Calculated properties

r2SCAN gives monoclinic PdCuGa5 intermetallic (C2/c) a volume per atom of 16.5 Å^3/atom.